Simulation summary

Sc4SnO8 [C2/m] by rigid-ion Morse (force field) (remark: doubtful: it relaxed to a cell whose proportions differ from the given one's by over 8%) -> atomic volume 13.7 Å³/atom
Na$_{2}$PbHgCl$_{6}$ [#146], uniaxial strain ∥ [1$\bar{1}$00]: +0.75% by SOGGA -> calculated VBM–CBM gap 2.25 eV